r2SCAN meta-GGA run on a-InGaZnO4 at a low density of 4.75 g/cm³, O atom (bonded to 1 Ga and 2 Zn; 3.37 Å from the defect) at an O vacancy (charge 0; the missing O was bonded to 1 In and 3 Zn; nearest metals Zn at 1.6 Å, In at 1.6 Å, Zn at 2.3 Å, Zn at 3.0 Å and Zn at 3.1 Å) (remark: such values missed their lab check; a learned potential made the glass; includes a lasting rearrangement of the glass) finished: ¹⁷O NMR quadrupolar coupling parameter C_Q = 4.87 MHz, electric-field-gradient (EFG) asymmetry η = 0.89